[GGA-PBEsol] HfNb2O8W (Cmm2, orthorhombic), lattice parameters set to HfWTi2O8 values: electronic density of states near the Fermi level (within about 0.4 eV) = 0.400 states/eV per atom
[DFT-LDA] NbS8Ti2V (Pmmm, orthorhombic): electronic density of states near the Fermi level (within about 0.4 eV) = 0.520 states/eV per atom, largest local spin magnetic moment μ_spin = 0.000 Bohr magnetons
[DFT-LDA] Mo4Si10V (I4/mmm, tetragonal), under an applied pressure of 7.5 GPa: electronic density of states near the Fermi level (within about 0.4 eV) = 0.199 states/eV per atom
[GGA-PBEsol] HfZrNb2O8 (Pmm2), +1% biaxial strain in the (001) plane (remark: doubtful: the average over energy may be far from the value at the Fermi level itself, and can even change the other way): electronic density of states near the Fermi level (within about 0.4 eV) = 0.491 states/eV per atom